orthorhombic InBN2 (Amm2)
functional: r²SCAN+rVV10
computed minimum direct band gap: 0.733 eV

cubic CsTlI3 (Pm-3m)
functional: GGA-PBEsol
mean atomic volume: 45.1 Å3/atom